Calculated properties

r2SCAN+rVV10 predicts that the reaction O-AlMeCl* + N2O → O-AlCl(OMe)* + N2 (oxidant's insertion; following O-H* + AlMe2Cl → O-AlMeCl* + CH4; the grafted Al is bonded to one O and two OH of the surface) on α-Al2O3(0001) hydroxylated to 15.3 bridging OH/nm² (1.37 nm² cell) has a Hirshfeld partial charge of the reacting C at the TS of -0.18 e, a Hirshfeld partial charge of the reacting N at the TS of 0.13 e, a Hirshfeld partial charge of the reacting O at the TS of -0.14 e, a slab HOMO energy vs. vacuum after reaction (any gas-phase product removed) of -6.31 eV and a post-reaction slab LUMO (vs. vacuum, any volatile product removed) of -1.14 eV.